DFT results

MnGa2Se4 in I-4, Ge substituting for Ga (site 2 of 2), 25% Ge / r2SCAN / cell spin magnetic moment: 9.083 Bohr magnetons / largest atomic spin magnetic moment: 4.364 Bohr magnetons
ClHIK in Pm, no. 6, Ba-on-K substitution (Ba_K), substituted fraction x = 1/8 / BEEF-vdW (remark: doubtful: the moment doesn't fit the electron count, so bands are partly filled on this k-mesh) / cell spin magnetic moment: 0.749 Bohr magnetons / largest atomic spin magnetic moment: 0.066 Bohr magnetons
karrooite (MgO5Ti2) in Cmcm, no. 63, W-on-Mg substitution (W_Mg), substituted fraction x = 1/6 / SCAN+rVV10 / cell spin magnetic moment: 3.998 Bohr magnetons
AgInMg2S4 in I-42m, no. 121, Bi-on-Mg substitution (Bi_Mg), substituted fraction x = 1/10 / PBEsol (remark: doubtful) / cell spin magnetic moment: 0.249 Bohr magnetons / largest atomic spin magnetic moment: 0.054 Bohr magnetons
Ga4NP3 in R3m, no. 160, Si-on-P substitution (Si_P) (site 2 of 3), substituted fraction x = 1/12 / LC-ωPBE (remark: doubtful) / cell spin magnetic moment: 0.001 Bohr magnetons / largest atomic spin magnetic moment: 0.001 Bohr magnetons
AgBr2ClCs in I4/mmm, no. 139, neutral vacancy on the Cl sublattice (V_Cl), 30-atom supercell / PBEsol (remark: doubtful: the moment doesn't fit the electron count, so bands are partly filled on this k-mesh) / cell spin magnetic moment: 0.885 Bohr magnetons / largest atomic spin magnetic moment: 0.063 Bohr magnetons
rhombohedral BiFeO3 in R3c, Hf substituting for Bi, 1 in 6 / r2SCAN (remark: doubtful) / cell spin magnetic moment: 0.402 Bohr magnetons / largest atomic spin magnetic moment: 3.890 Bohr magnetons
F7FrY2 in Cmmm, no. 65, neutral Y self-interstitial (Y_i), 30-atom supercell / MS-PBEl / cell spin magnetic moment: 0.999 Bohr magnetons / largest atomic spin magnetic moment: 0.416 Bohr magnetons
Al6InSb7 in R3m, no. 160, neutral vacancy on the Al sublattice (V_Al) (site 6 of 6), 42-atom supercell / PBEsol (remark: doubtful: the moment doesn't fit the electron count, so bands are partly filled on this k-mesh) / cell spin magnetic moment: 0.719 Bohr magnetons / largest atomic spin magnetic moment: 0.090 Bohr magnetons
hexagonal LiO in P63/mmc, Co substituting for Li (site 1 of 2), 1 in 36 / r2SCAN / cell spin magnetic moment: 2 Bohr magnetons / largest atomic spin magnetic moment: 1.919 Bohr magnetons
CuLaNi4 in P-6m2, no. 187, Ag-on-Cu substitution (Ag_Cu), substituted fraction x = 1/6 / PBEsol (remark: doubtful: two programs disagree under PBEsol) / cell spin magnetic moment: 3.354 Bohr magnetons
cinnabar (HgS) in P3221, Re substituting for Hg, 1 in 12 / LAK / cell spin magnetic moment: 1 Bohr magnetons / largest atomic spin magnetic moment: 1.109 Bohr magnetons
TiAl3-type Pt3V, As-on-Pt substitution (As_Pt) (site 2 of 2), substituted fraction x = 1/24 / PBEsol (remark: doubtful) / cell spin magnetic moment: 5.369 Bohr magnetons
wolframite-type NiO4W, H-on-O substitution (H_O) (next to 1 Ni and 2 W), dopant: H, 12.5% / revTPSS (remark: not the ground state) / cell spin magnetic moment: 3 Bohr magnetons / largest atomic spin magnetic moment: 1.432 Bohr magnetons
Ca5ZnO6 in C2/m, Ga substituting for Zn, 1 in 4 / r2SCAN+D3(BJ) / cell spin magnetic moment: 1 Bohr magnetons / largest atomic spin magnetic moment: 0.334 Bohr magnetons
3R beta-CuCNS in R3m, Cd substituting for Cu, 25% Cd / PBEsol+D3(BJ) (remark: doubtful) / cell spin magnetic moment: 0.000 Bohr magnetons / largest atomic spin magnetic moment: 0.000 Bohr magnetons
ordered Hf0.2Zr0.8Co in P4/mmm, no. 123, Y-on-Zr substitution (Y_Zr) (site 1 of 2), substituted fraction x = 1/16 / r2SCAN (remark: doubtful) / cell spin magnetic moment: 18.87 Bohr magnetons / largest atomic spin magnetic moment: 1.481 Bohr magnetons
Al4GaInSb6 in P1, no. 1, neutral vacancy on the Sb sublattice (V_Sb) (site 5 of 6), 24-atom supercell / TPSS (remark: doubtful) / cell spin magnetic moment: 0.333 Bohr magnetons / largest atomic spin magnetic moment: 0.025 Bohr magnetons
triclinic CuO4W in P-1, no. 2, Cd-on-W substitution (Cd_W), substituted fraction x = 1/4 / optB88-vdW (remark: not the ground state) / cell spin magnetic moment: 0.010 Bohr magnetons / largest atomic spin magnetic moment: 0.004 Bohr magnetons
chalcopyrite CuAlS2 in I-42d, Bi substituting for S, 1 in 16 / Hartree-Fock (remark: doubtful: the run may have ended in a false, metastable or unconverged electronic or spin state) / cell spin magnetic moment: 0.500 Bohr magnetons / largest atomic spin magnetic moment: 0.230 Bohr magnetons
BrClFrI in R3m, no. 160, Te-on-I substitution (Te_I), substituted fraction x = 1/8 / PBEsol / cell spin magnetic moment: 1 Bohr magnetons / largest atomic spin magnetic moment: 0.364 Bohr magnetons
Ba2LaO6Ru in P-1, no. 2, Hf-on-La substitution (Hf_La), substituted fraction x = 1/4 / r2SCAN (remark: not the ground state) / cell spin magnetic moment: 11 Bohr magnetons / largest atomic spin magnetic moment: 1.722 Bohr magnetons
Li3BrI2 in Imm2, Se substituting for I, 1 in 18 / r2SCAN / cell spin magnetic moment: 1 Bohr magnetons / largest atomic spin magnetic moment: 0.562 Bohr magnetons
τ-boride Al3B6Co20, Br-on-B substitution (Br_B), substituted fraction x = 1/6 / HSE06 (remark: doubtful) / cell spin magnetic moment: 27.3 Bohr magnetons